Compound & Symmetry & Theory & Result \\
\hline
monoclinic CuBr2·4H2O & P2_1/c & r2SCAN+U+rVV10 & Br quadrupolar coupling constant CQ (absolute value) 172 MHz; frequency of the uppermost Br NQR line 90.5 MHz \\
monoclinic AsCaS3 & P2_1/c & DFT-r2SCAN & As quadrupolar coupling constant CQ (absolute value) 7.33 MHz; frequency of the uppermost As NQR line 3.73 MHz \\
monoclinic Cl8Re2S & C2/m & r2SCAN+rVV10 & S quadrupolar coupling constant CQ (absolute value) 11.7 MHz; frequency of the uppermost S NQR line 6.14 MHz \\
monoclinic Au7Ga2Sr2 & C2/m & DFT-r2SCAN & Ga quadrupolar coupling constant CQ (absolute value) 29.2 MHz; frequency of the uppermost Ga NQR line 15.0 MHz \\
MnGa2WO8 & Cmmm & r2SCAN+U & Ga quadrupolar coupling constant CQ (absolute value) 33.7 MHz; frequency of the uppermost Ga NQR line 17.0 MHz; EFG tensor eigenvalue Vzz for W 21.3 ×10²¹ V/m²; asymmetry parameter of the electric field gradient at W 0.12 \\
Hf2Zn2C & R-3m & DFT-r2SCAN & Zn quadrupolar coupling constant CQ (absolute value) 14.7 MHz; frequency of the uppermost Zn NQR line 4.40 MHz; EFG tensor eigenvalue Vzz for C 0.38 ×10²¹ V/m²; asymmetry parameter of the electric field gradient at C 0.00 \\
GdNiIn & P-62m & DFT-r2SCAN & In quadrupolar coupling constant CQ (absolute value) 43.0 MHz; frequency of the uppermost In NQR line 7.15 MHz \\
triclinic C20H36Cl2CuN12O8 & P-1 & r2SCAN+rVV10 & Cl quadrupolar coupling constant CQ (absolute value) 1.00 MHz; frequency of the uppermost Cl NQR line 0.543 MHz \\
monoclinic C10H13BiI2O2 & C2/c & r2SCAN+rVV10 & O quadrupolar coupling constant CQ (absolute value) 11.3 MHz; frequency of the uppermost O NQR line 3.14 MHz; EFG tensor eigenvalue Vzz for I 34.0 ×10²¹ V/m²; asymmetry parameter of the electric field gradient at I 0.07; I quadrupolar coupling constant CQ (absolute value) 566 MHz; frequency of the uppermost I NQR line 170 MHz \\
hexagonal AlCuMg3PdY3 & P-6 & DFT-r2SCAN & Cu quadrupolar coupling constant CQ (absolute value) 8.12 MHz; frequency of the uppermost Cu NQR line 4.06 MHz; EFG tensor eigenvalue Vzz for Al 1.29 ×10²¹ V/m²; asymmetry parameter of the electric field gradient at Al 0.00; Al quadrupolar coupling constant CQ (absolute value) 4.58 MHz; frequency of the uppermost Al NQR line 1.37 MHz \\
rhombohedral BiLa2Se & R-3m & r2SCAN+rVV10 & Bi quadrupolar coupling constant CQ (absolute value) 34.6 MHz; frequency of the uppermost Bi NQR line 5.76 MHz; EFG tensor eigenvalue Vzz for Se -2.42 ×10²¹ V/m²; asymmetry parameter of the electric field gradient at Se 0.00 \\
orthorhombic CaCoIn4 & Pmma & DFT-r2SCAN & Co quadrupolar coupling constant CQ (absolute value) 5.68 MHz; frequency of the uppermost Co NQR line 1.11 MHz \\
orthorhombic BaCoLu2O5 & Pnma & r2SCAN+U & Co quadrupolar coupling constant CQ (absolute value) 103 MHz; frequency of the uppermost Co NQR line 21.4 MHz \\
tetragonal AuBa2O4Sc & P4/mmm & DFT-r2SCAN & Sc quadrupolar coupling constant CQ (absolute value) 35.9 MHz; frequency of the uppermost Sc NQR line 7.69 MHz \\
LaRh2SbAs & P4/nmm & DFT-r2SCAN & Sb quadrupolar coupling constant CQ (absolute value) 15.4 MHz; frequency of the uppermost Sb NQR line 4.61 MHz; EFG tensor eigenvalue Vzz for As -7.27 ×10²¹ V/m²; asymmetry parameter of the electric field gradient at As 0.00; As quadrupolar coupling constant CQ (absolute value) 54.6 MHz; frequency of the uppermost As NQR line 27.3 MHz \\
La2HfCo & Pnma & DFT-r2SCAN & Hf quadrupolar coupling constant CQ (absolute value) 1565 MHz; frequency of the uppermost Hf NQR line 333 MHz; EFG tensor eigenvalue Vzz for Co -8.33 ×10²¹ V/m²; asymmetry parameter of the electric field gradient at Co 0.33; Co quadrupolar coupling constant CQ (absolute value) 84.6 MHz; frequency of the uppermost Co NQR line 17.9 MHz \\
orthorhombic NaRb3S2 & Ibam & r2SCAN+rVV10 & S quadrupolar coupling constant CQ (absolute value) 2.87 MHz; frequency of the uppermost S NQR line 1.60 MHz \\
Ba2Pd2Sn & C2/c & DFT-r2SCAN & Pd quadrupolar coupling constant CQ (absolute value) 211 MHz; frequency of the uppermost Pd NQR line 63.2 MHz; EFG tensor eigenvalue Vzz for Sn 4.23 ×10²¹ V/m²; asymmetry parameter of the electric field gradient at Sn 0.67 \\
tetragonal GaO6PtTa & P4_2nm & DFT-r2SCAN & Ta quadrupolar coupling constant CQ (absolute value) 1107 MHz; frequency of the uppermost Ta NQR line 225 MHz \\
tetragonal Br2CsLi & P4/nmm & r2SCAN+rVV10 & Li quadrupolar coupling constant CQ (absolute value) 0.012 MHz; frequency of the uppermost Li NQR line 0.006 MHz \\
orthorhombic BaSrTe3Zn & Pnma & r2SCAN+rVV10 & Sr quadrupolar coupling constant CQ (absolute value) 19.2 MHz; frequency of the uppermost Sr NQR line 3.14 MHz; EFG tensor eigenvalue Vzz for Zn -2.84 ×10²¹ V/m²; asymmetry parameter of the electric field gradient at Zn 0.15; Zn quadrupolar coupling constant CQ (absolute value) 8.37 MHz; frequency of the uppermost Zn NQR line 2.50 MHz \\
orthorhombic BiMgZr6 & Amm2 & DFT-r2SCAN & Bi quadrupolar coupling constant CQ (absolute value) 103 MHz; frequency of the uppermost Bi NQR line 17.0 MHz \\
tetragonal BrClGd2O2 & P4mm & r2SCAN+rVV10 & Br quadrupolar coupling constant CQ (absolute value) 9.80 MHz; frequency of the uppermost Br NQR line 4.90 MHz; EFG tensor eigenvalue Vzz for Cl -3.61 ×10²¹ V/m²; asymmetry parameter of the electric field gradient at Cl 0.00; Cl quadrupolar coupling constant CQ (absolute value) 7.13 MHz; frequency of the uppermost Cl NQR line 3.56 MHz \\
trigonal BiGeKTe3 & P3m1 & r2SCAN+rVV10 & Bi quadrupolar coupling constant CQ (absolute value) 43.0 MHz; frequency of the uppermost Bi NQR line 7.16 MHz; EFG tensor eigenvalue Vzz for Ge -0.34 ×10²¹ V/m²; asymmetry parameter of the electric field gradient at Ge 0.00; Ge quadrupolar coupling constant CQ (absolute value) 1.61 MHz; frequency of the uppermost Ge NQR line 0.269 MHz \\